DFT results

Within LAK on r2SCAN geometries, an O atom (bonded to 2 In, 1 Ga and 2 Zn; to 1 In, 1 Ga and 2 Zn without the defect; 2.54 Å from the defect) at an O vacancy holding one H (charge +1; as H on metal; the missing O was bonded to 3 In and 1 Ga; nearest metals Ga at 1.9 Å, In at 2.3 Å, In at 2.4 Å, In at 2.5 Å and In at 3.0 Å) in low-density amorphous InGaZnO4 (5.53 g/cm³) (remark: such values missed their lab check; a learned potential made the glass) is found to have a ¹⁷O quadrupolar coupling constant C_Q of 0.76 MHz.